Simulation summary

| Formula | Symmetry | Case | Method | Remark | Result |
|---|---|---|---|---|---|
| tetragonal actinium niobium oxide AcNb4O6 | No. 123 | - | DFT (r2SCAN) | - | net magnetization 0.00 μ_B/atom |
| hexagonal nickel boride Ni7B3 | No. 186 | interstitial P atom (P(i)) | DFT (r2SCAN) | with one B atom pushed out of its site | change in cell volume induced by one extra phosphorus atom 15.0 Å³ |
| CaZn2AlSi | Imm2 | (001) surface | DFT (r2SCAN) | - | E_ad (intact CH4, r2SCAN) -0.11 eV |
| ZrO2 | Pca21 | N on O's site | r2SCAN, against HSE06's band edges | - | classical barrier for nonradiative carrier capture 1.25 eV; acceptor-related photoluminescence band maximum ħω_max 2.26 eV |
| rhombohedral manganese gallium nitride Mn3GaN | No. 166 | - | revTPSS | - | formation energy from the elements -0.36 eV/atom |
| Tl2CdSnTe4 | I-42m | - | r2SCAN+rVV10 | - | net magnetization 0.00 μ_B/atom |
| monoclinic zirconium tantalum carbide ZrTa5C5 | No. 8 | - | DFT (r2SCAN) | - | shear modulus 179 GPa; modulus of elasticity 439 GPa |
| Mg2ZnS3 | Cc | - | hybrid DFT (HSE06) | - | computed band-gap energy 4.14 eV |
| monoclinic tin selenide SnSe3 | No. 11 | - | G₀W₀@r2SCAN | - | computed G₀W₀ quasiparticle band gap 0.36 eV |
| HgGa4Sb4Te | Cm | (30-2) surface | r2SCAN+rVV10 | - | surface formation energy 0.57 J/m^2 |
| cubic magnesium copper silicide Mg6Cu16Si7 | No. 225 | (3 3 1) face | DFT (r2SCAN) | - | surface formation energy 1.27 J/m^2 |
| monoclinic intermetallic YNi3ZnAl | No. 10 | - | DFT (r2SCAN) | 27% if the elements aren't told apart | surface area fraction of the dominant form on the equilibrium crystal shape 16 % |